DFT results

Compound	Space group	Functional	Remark	Energy relative to the composition-weighted average of TaPd2Au and TaNi2Au in their I4/mmm forms [meV/atom]
Au2Pd3NiTa2	C222	LDA	doubtful: it includes the strain energy of another functional's geometry	23.89